First-principles data

[DFT (r2SCAN)] MnFe₄Pt₄Ni (P4mm, no. 99) (remark: not the ground state): lattice parameter a = 2.734 Å, lattice constant c = 18.19 Å
[r2SCAN+D3(BJ)] 4Hc-tantalum diselenide, Sn atom occupying a Ta lattice site (SnTa) (site 1 of 2), substitution level 1/12: lattice parameter a = 3.477 Å, lattice constant c = 25.68 Å, average of the 6 shortest interatomic distances from the doping site = 2.758 Å, relative variation of the volume per atom = 1.847 %
[DFT (r2SCAN)] Ni₂B (dinickel boride) (Pnma, no. 62): lattice parameter a = 5.204 Å, unit-cell parameter b = 3.202 Å, lattice constant c = 6.240 Å, density = 8.191 g/cm3, average distance from each atom to its closest neighbor = 2.072 Å, separation of the closest pair of atoms = 2.023 Å; vs experiment: Ni2B (I4/mcm): density = 7.9 g/cm³ (298 K)
[DFT (r2SCAN)] Ga₇N₂P₃As₂ (P1, no. 1), S atom occupying a N lattice site (SN) (site 2 of 2), substitution level 1/4: lattice parameter a = 3.819 Å, unit-cell parameter b = 6.484 Å, lattice constant c = 11.14 Å, average of the 4 shortest interatomic distances from the doping site = 2.420 Å, relative variation of the volume per atom = 4.576 %
[DFT-PBEsol] Ba₂PdZn₄Ge₃ (C222, no. 21): lattice parameter a = 6.258 Å, unit-cell parameter b = 6.302 Å, lattice constant c = 10.44 Å
[DFT (r2SCAN)] CrNbCN (R3m), Sn substituting for Nb, 1 in 7: lattice parameter a = 3.100 Å, lattice constant c = 14.72 Å, average of the 6 shortest interatomic distances from the doping site = 2.207 Å, relative variation of the volume per atom = 1.416 %
[DFT (r2SCAN)] V₂P (divanadium phosphide) (Pnma, no. 62), Nb atom occupying a vanadium lattice site (Nb_V) (13-fold site), 6.25% Nb-doped: lattice parameter a = 6.174 Å, unit-cell parameter b = 3.281 Å, lattice constant c = 7.542 Å, average of the 13 shortest interatomic distances from the doping site = 2.788 Å, relative variation of the volume per atom = 1.513 %
[DFT (r2SCAN)] Sr₃Ca₃As₄P₂ (P6̄2m, no. 189), Ge atom occupying a P lattice site (GeP), substitution level 1/6: lattice parameter a = 7.993 Å, lattice constant c = 6.096 Å, average distance from the dopant site to its nearest neighbor = 2.456 Å, relative variation of the volume per atom = 0.818 %
[DFT (r2SCAN)] ScZrRh6 (P4/mmm): lattice parameter a = 5.542 Å, lattice constant c = 3.917 Å, density = 10.40 g/cm3, average distance from each atom to its closest neighbor = 2.765 Å, mean Zr–neighbor distance (12 nearest neighbors) = 2.774 Å
[DFT (r2SCAN)] w-aluminum nitride, Sb atom occupying an Al lattice site (SbAl), substitution level 1/36: lattice parameter a = 3.117 Å, lattice constant c = 5.029 Å, average of the 4 shortest interatomic distances from the doping site = 2.234 Å, relative variation of the volume per atom = 1.679 %
[DFT (r2SCAN)] Mg₃Y₃Pt₂Al (P31m, no. 157), La atom occupying an Y lattice site (LaY), substitution level 1/9: lattice parameter a = 7.618 Å, lattice constant c = 3.984 Å, average of the 11 shortest interatomic distances from the doping site = 3.266 Å, relative variation of the volume per atom = 1.173 %
[DFT-PBEsol] V₁₁Ru (C2/m, no. 12): lattice parameter a = 7.255 Å, unit-cell parameter b = 12.47 Å, lattice constant c = 4.196 Å